formula; symmetry; case; functional; DOS within ~0.4 eV of EF [states/eV per atom]
tetragonal Zn₃Al; I4/mmm; -; AM05; 0.320
tetragonal Ta₂NbSb; P4₂/mmc; neutral antisite Ta on the Sb sublattice (TaSb), 32-atom supercell; HSE06 hybrid DFT; 0.505